Simulation summary

We ran r2SCAN on a single Ag atom inserted into an organosilicate glass network (SiCOH) with a 2:3 ratio of methyl groups to Si atoms (charge 0, mean over cells) (remark: not checked against measurements; the glass is a bond-switching model) and found that its Em for migration 10 Å away from the lowest-energy site is 0.30 eV.
When near-interface C_O plus H in an a-HfO2/a-InGaZnO4 stack (0.9 Å into the amorphous InGaZnO4 from interface 1) is calculated with r2SCAN (remark: one site in one model; includes a wider rearrangement of the stack; an unsure charge correction; not checked against measurements), the EB, positive when bound, relative to interstitial H 5.8 Å deep in amorphous InGaZnO4, EF = E_CBM of amorphous InGaZnO4 is -0.28 eV.